Computed values

Calculations on the (1 0 0) face of tetragonal Zn4O3S (space group #121) (thickness t = 7.2 Å) with BLYP yield an ionization potential (IP) of 4.03 eV.